Mo0.25W0.75S2 on WSe2
functional: r2SCAN+rVV10 with HSE06 band edges
remark: this method failed a lab check: barrier for holes
E_v(bottom layer) - E_v(top layer): 0.728 eV

FeSi₃ on top of ZrO₂
functional: r2SCAN with HSE06 band edges
remark: a learned potential made the glass; doubtful
p-type barrier height: 3.965 eV

orthorhombic ScAlO₃ (100) covered by SiO₂ (100) [I4̄2d]
functional: r2SCAN+rVV10
work of separation: 2.25 J/m2
shortest distance across the interface: 1.60 Å
interfacial dipole: -0.07 eV

In₀.₂₅Al₀.₇₅As₀.₁₂₅P₀.₈₇₅/InₓGa₁₋ₓP (x = 0.4375) heterostructure grown on GaAs(001)
functional: HSE06 with spin–orbit coupling
E_c(second layer) - E_c(first layer): 0.230 eV
E_v(first layer) - E_v(second layer): -0.296 eV
calculated E_g(first layer): 2.021 eV
calculated E_g(second layer): 1.955 eV

Pmn21 TaIrTe4(001) on P-4m2 AlGaAs2(100) [zincblende (110)]
functional: r2SCAN+rVV10
remark: this method failed a lab check: work of separation
work of separation: 0.28 J/m2

F-43m CuCl(110) on I-42d CuInS2(110)
functional: r2SCAN+rVV10 with dielectric-dependent hybrid r2SCAN band edges
remark: this method missed its lab check
E_v(film) - E_v(substrate): -0.49 eV
E_c(film) - E_c(substrate): 1.39 eV

Im-3m K(100) on Fm-3m LaBi(100)
functional: r2SCAN+rVV10
work of separation: 0.43 J/m2
shortest distance across the interface: 3.48 Å
contact potential difference V_CPD: -1.60 eV

cubic InAs (110)/tetragonal CuAlTe₂ (110)
functional: r2SCAN+rVV10 with dielectric-dependent hybrid r2SCAN band edges
E_v(film) - E_v(substrate): 0.04 eV

Ga₂AsSb (001) contacted by HfGa₃
functional: r2SCAN with HSE06 band edges
remark: this method failed its lab check
n-type barrier height: 0.18 eV
p-type barrier height: 0.23 eV

tetragonal AlInP₂ (100) [zincblende (110)] covered by cubic SrTiO₃ (110)
functional: r2SCAN+rVV10
work of separation: 1.74 J/m2
shortest distance across the interface: 1.82 Å
interfacial dipole: -2.13 eV

GaN (0001) contacted by ZrGa₂
functional: r2SCAN with HSE06 band edges
remark: this method failed its lab check
n-type barrier height: 0.68 eV
p-type barrier height: 2.47 eV

AlGaN₂ (101̄0) contacted by Pd₂Si
functional: r²SCAN
interfacial energy per unit area (γ_int): 2.03 J/m2